With DFT-r2SCAN, we obtain for a boron-for-indium substitution in zinc-blende indium(III) phosphide (space group F$\bar{4}$3m) (charge state q = 0) a distance from B to P (the 4 nearest P) of 2.09 Å and a stretching force constant between B and P (the 4 nearest P) of 3.5 eV/Å².